Calculated properties

ωB97M-V//r²SCAN+rVV10 predicts that the reaction O-H* + MoO2Cl2 → O-MoO2Cl* + HCl at a full inhibitor layer of (dimethylamino)trimethylsilane (bound by SiMe3(NMe2) + H* → SiC3H9* + C2H7N; 0.7 per nm²) on methyl-terminated amorphous SiO2 with residual OH (2.8 Si-CH3 and 1.4 OH per nm²), a model of SiOCH (1.45 nm² cell) (remark: not checked against measurements; one patch of a glass that a learned potential made; the slab may have a lower form) has an ETS − E(separated reactants) of 0.70 eV, an activation barrier from the adsorbed state of 1.19 eV, an adsorbed-product state energy with respect to the isolated reactants of 0.00 eV and an overall reaction energy, separated reactants to separated products of 0.27 eV.